Simulation summary

## HfCo6Al5 [Cmmm]
r2SCAN results
largest spin magnetic moment in an atom-centered sphere: 0.79 μ_B